Simulation summary

amorphous InGaZnO_x (In/Ga/Zn molar ratio 2/1/2), O atom (neighbours In at 2.12 Å (which has 5 O), In at 2.16 Å (6 O), In at 2.21 Å (6 O), In at 2.25 Å (7 O)), defect-free, quenched sample 1, 1 eV broadening, energy scale calibrated to ZnO's measured peak | r2SCAN with half a core hole (remark: not checked against measurements; a learned potential made the glass) | O K-edge XAS peak cross-section (1st of 3 peaks) 1.38 Mb | O K-edge XAS intensity at the top of peak 2 of 3 (as a cross section) 0.83 Mb | photoabsorption cross-section σ at the 3rd of 3 O K-edge peaks 0.50 Mb